DFT results

rSCAN run on RuCoNi2B4 (Pm) finished: D(E) averaged from about 0.2 eV below to about 0.2 eV above EF = 0.384 states/eV per atom
r²SCAN run on ZrW2 (Fd-3m) finished: D(E) averaged from about 0.2 eV below to about 0.2 eV above EF = 0.419 states/eV per atom
r²SCAN run on ordered AlP0.5Sb0.5 (P4/mmm) finished: D(E) averaged from about 0.2 eV below to about 0.2 eV above EF = 0.443 states/eV per atom, ⟨vF⟩ = 6.100 10⁵ m/s
PBEsol run on NbWSi4 (Amm2), +1.5% biaxial strain parallel to (010) finished: D(E) averaged from about 0.2 eV below to about 0.2 eV above EF = 0.608 states/eV per atom
PBEsol run on Li6CS (P-6m2) finished: D(E) averaged from about 0.2 eV below to about 0.2 eV above EF = 0.110 states/eV per atom
PW91 run on In2NSb (P3m1) finished: D(E) averaged from about 0.2 eV below to about 0.2 eV above EF = 0.326 states/eV per atom, ⟨vF⟩ = 4.212 10⁵ m/s
r²SCAN run on VNbO4 (Cmmm) finished: D(E) averaged from about 0.2 eV below to about 0.2 eV above EF = 0.355 states/eV per atom, spin polarization ratio near the Fermi energy = 96.27 %, highest spin moment of any atom = 1.466 μ_B
PBEsol run on cubic perovskite SrCoO3 (Pm-3m) finished: D(E) averaged from about 0.2 eV below to about 0.2 eV above EF = 0.666 states/eV per atom, spin polarization ratio near the Fermi energy = -75.35 %, highest spin moment of any atom = 1.836 μ_B [measured: ordered moment 2.5 μB (cubic perovskite, single crystal, for Co, high-pressure synthesis)]
LDA run on ordered Sn0.125Si0.375Ge0.5 (P3m1), +1.5% shear deformation between [0001] and [1-100] finished: D(E) averaged from about 0.2 eV below to about 0.2 eV above EF = 0.106 states/eV per atom, E(ε) − E(0) = 0.613 meV per atom, shearing stress (τ) = 0.583 GPa
r²SCAN run on HfV2O6 (P-3m1) finished: D(E) averaged from about 0.2 eV below to about 0.2 eV above EF = 0.521 states/eV per atom, spin polarization ratio near the Fermi energy = 100 %, highest spin moment of any atom = 1.197 μ_B
LDA run on Zr2CrB2 (P4/mbm) (remark: not the ground state) finished: D(E) averaged from about 0.2 eV below to about 0.2 eV above EF = 0.736 states/eV per atom, spin polarization ratio near the Fermi energy = -12.11 %, highest spin moment of any atom = 0.241 μ_B
WC run on RuTaO4 (Cmmm), at 5 GPa finished: D(E) averaged from about 0.2 eV below to about 0.2 eV above EF = 0.648 states/eV per atom, spin polarization ratio near the Fermi energy = -33.82 %, highest spin moment of any atom = 0.297 μ_B